With r²SCAN, we obtain for C3La3Mn2 in I4/mmm, No. 139 a shear modulus of elasticity of 47 GPa and a Young's modulus E of 119 GPa.

With r²SCAN, we obtain for Mn4TaTi in P6_3mc, No. 186 a shear modulus of elasticity of 96 GPa and a Young's modulus E of 211 GPa.

Calculations on CrIr2Ti in I4/mmm, No. 139 with PBEsol yield a shear modulus of elasticity of 127 GPa and a Young's modulus E of 327 GPa.

With r²SCAN, we obtain for BiO6RuTc in P312, No. 149 a shear modulus of elasticity of 57 GPa and a Young's modulus E of 152 GPa.

Calculations on Mn23W6 in P1, No. 1 with r²SCAN yield a shear modulus of elasticity of 78 GPa and a Young's modulus E of 184 GPa.

Calculations on Ti2TcIr in Fm-3m with r²SCAN yield a shear modulus of elasticity of 125 GPa and a Young's modulus E of 320 GPa.

Calculations on BiCoRh in I-4m2, No. 119 with r2SCAN+rVV10 yield a shear modulus of elasticity of 19 GPa and a Young's modulus E of 55 GPa.

Calculations on CdGeSr in Pnma, No. 62 with r2SCAN+rVV10 yield a shear modulus of elasticity of 32 GPa and a Young's modulus E of 80 GPa.

Calculations on VOF in P-1 with r2SCAN+U yield a shear modulus of elasticity of 80 GPa and a Young's modulus E of 208 GPa.

Calculations on MgO4Sc2 in Cmc2_1, No. 36 with r²SCAN yield a shear modulus of elasticity of 88 GPa and a Young's modulus E of 226 GPa.

With r²SCAN, we obtain for F8HfLi4 in Pnma, No. 62 a shear modulus of elasticity of 41 GPa and a Young's modulus E of 103 GPa.

With PBEsol, we obtain for Hf3Mn2MoN3 in Cmme, No. 67 a shear modulus of elasticity of 165 GPa and a Young's modulus E of 412 GPa.